MgZrBi2 (R-3m), +1% uniaxial strain along [0001], other dimensions held by DFT-PBEsol => mean nearest-neighbour (NN) spacing 3.002 Å, min. Mg–1NN distance 3.020 Å, first-shell Mg bond distance (max.) 3.020 Å
TaW2 (Fmmm), using the W2Mo cell parameters by DFT-PBE => mean nearest-neighbour (NN) spacing 2.721 Å, mean bond length between the Ta site and its 8 nearest neighbours 2.764 Å
Nb2TiVO8 (C2/m), +4.5% shear strain between [010] and [001] by DFT-PBE => mean nearest-neighbour (NN) spacing 1.998 Å, min. Nb–1NN distance 2.002 Å, first-shell Nb bond distance (max.) 2.034 Å
GaSbS3, sheet by DFT-PBEsol => mean nearest-neighbour (NN) spacing 2.535 Å, vertical height h between the lowest and highest atoms 6.034 Å, a-axis lattice constant 3.691 Å, mean bond length between the Ga site and its 6 nearest neighbours 2.530 Å
InCuAgIr (Pmmm), under biaxial strain of -2.25% in the (001) plane, other dimensions fixed by DFT (r2SCAN) => mean nearest-neighbour (NN) spacing 2.685 Å, min. Ir–1NN distance 2.685 Å, first-shell Ir bond distance (max.) 2.835 Å
pyrite-type MgTe2, under biaxial strain of +3% in the (111) plane, other dimensions fixed by DFT-PBEsol => mean nearest-neighbour (NN) spacing 2.850 Å, min. Mg–1NN distance 2.981 Å, first-shell Mg bond distance (max.) 3.010 Å
Ge3Si3N8 (R-3m), using the Hf3Si3N8 cell parameters by DFT-PBE => mean nearest-neighbour (NN) spacing 1.960 Å, mean bond length between the Ge site and its 6 nearest neighbours 2.095 Å
PbSnO2, sheet, +1.6% biaxial strain in its plane by DFT-PBE => mean nearest-neighbour (NN) spacing 2.231 Å, vertical height h between the lowest and highest atoms 2.405 Å, min. Pb–1NN distance 2.361 Å, first-shell Pb bond distance (max.) 2.388 Å
W3NbSe8 (Imm2), strained +1.5% in shear between [001] and [010] by PBE+D3(BJ) => mean nearest-neighbour (NN) spacing 2.541 Å, min. Se–1NN distance 2.531 Å, first-shell Se bond distance (max.) 2.585 Å
Ba4Sb3 (I-43d), on the lattice of Ba4Bi3 by DFT (r2SCAN) => mean nearest-neighbour (NN) spacing 3.556 Å, mean bond length between the Sb site and its 8 nearest neighbours 3.697 Å
Al5In2 (R-3m), +2.4% [11-20] uniaxial strain, lateral dimensions fixed by DFT-PBE => mean nearest-neighbour (NN) spacing 2.902 Å, min. In–1NN distance 3.097 Å, first-shell In bond distance (max.) 3.170 Å
LuYO3 (R-3c) by DFT-PBEsol (remark: doubtful) => mean nearest-neighbour (NN) spacing 2.156 Å
TaNb7N8 (Fmm2), -3% uniaxial strain along [001], other dimensions held by DFT-PBEsol => mean nearest-neighbour (NN) spacing 2.183 Å, min. Nb–1NN distance 2.180 Å, first-shell Nb bond distance (max.) 2.206 Å
Ruddlesden-Popper TiSr2O4, under biaxial strain of +1.5% in the (100) plane, other dimensions fixed by DFT (r2SCAN) => mean nearest-neighbour (NN) spacing 2.134 Å, min. Ti–1NN distance 1.944 Å, first-shell Ti bond distance (max.) 2.000 Å
Sn2SbNbO6 (Pmm2), using the Pb2SbNbO6 cell parameters by DFT-PBEsol => mean nearest-neighbour (NN) spacing 2.036 Å, mean bond length between the Sn site and its 6 nearest neighbours 2.502 Å
CdAs2O6 (P-31m), under biaxial strain of +1.5% in the (0001) plane, other dimensions fixed by DFT-PBEsol => mean nearest-neighbour (NN) spacing 1.918 Å, min. O–1NN distance 1.866 Å, first-shell O bond distance (max.) 1.866 Å
MoW3S4Se4 (Cm), under biaxial strain of +1.6% in the (100) plane, other dimensions fixed by PBE+D3(BJ) => mean nearest-neighbour (NN) spacing 2.456 Å, min. S–1NN distance 2.406 Å, first-shell S bond distance (max.) 2.419 Å
Hf2GeSiO8 (I-4m2), strained +4.5% in shear between [110] and [001] by DFT-PBEsol => mean nearest-neighbour (NN) spacing 1.757 Å, min. Hf–1NN distance 2.078 Å, first-shell Hf bond distance (max.) 2.335 Å
ZnCdTe2 (R3m), strained +1.12% in shear between [1-100] and [11-20] by DFT-PBEsol => mean nearest-neighbour (NN) spacing 2.675 Å, min. Zn–1NN distance 2.626 Å, first-shell Zn bond distance (max.) 2.685 Å
Li2S (P42/mnm) by r2SCAN+D3(BJ) => mean nearest-neighbour (NN) spacing 2.330 Å, mean distance between the Li site and its first-shell neighbors 2.330 Å
Sn3HfO8 (Pmmm), using the HfZr3O8 cell parameters by DFT-PBEsol => mean nearest-neighbour (NN) spacing 2.187 Å, mean bond length between the Sn site and its 8 nearest neighbours 2.192 Å
CuO (P42/mmc), +3% biaxial strain in the (001) plane, other dimensions held by DFT-PBE => mean nearest-neighbour (NN) spacing 1.999 Å, min. Cu–1NN distance 1.999 Å, first-shell Cu bond distance (max.) 1.999 Å
TiZrVS6, two-dimensional (2D) nanosheet by DFT-PBE => mean nearest-neighbour (NN) spacing 2.421 Å, vertical height h between the lowest and highest atoms 2.883 Å, a-axis lattice constant 5.977 Å, mean bond length between the V site and its 6 nearest neighbours 2.401 Å
periclase (MgO), under biaxial strain of +3% in the (001) plane, other dimensions fixed by DFT-PBEsol => mean nearest-neighbour (NN) spacing 2.105 Å, min. O–1NN distance 2.105 Å, first-shell O bond distance (max.) 2.168 Å